tetragonal Li2CrSiN4 [I-4]
functional: DFT (r2SCAN)
formation energy: -0.8 eV per atom

Ti3PtN [Pm-3m]
functional: DFT (r2SCAN)
formation energy: -1.3 eV per atom

Nb2Se3S [R3m]
functional: optB86b-vdW
formation energy: -0.9 eV per atom

rhombohedral BiSb3Te3 [R3m]
functional: r²SCAN+rVV10
formation energy: -0.1 eV per atom

trigonal Mg5As2Te2 [P-3m1]
functional: r²SCAN+rVV10
formation energy: -0.9 eV per atom

orthorhombic Si [C2221], ISPIN = 1
functional: DFT (PBE)
formation energy: 0.3 eV per atom

rhombohedral YIrH6 [R-3m]
functional: DFT (r2SCAN)
formation energy: -0.5 eV per atom

tetragonal Na2MgSi [P4/nmm]
functional: DFT (r2SCAN)
formation energy: -0.1 eV per atom

orthorhombic K2Pt3S4 [Fddd]
functional: DFT (r2SCAN)
formation energy: -0.8 eV per atom

rhombohedral Sr2Y2As3Cl [R-3m]
functional: r²SCAN+rVV10
formation energy: -1.9 eV per atom

tetragonal Sr3CrSbO7 [I4mm]
functional: r²SCAN+U
formation energy: -2.7 eV per atom

Mn2Pt5Zn [P4mm]
functional: DFT (r2SCAN)
formation energy: -0.5 eV per atom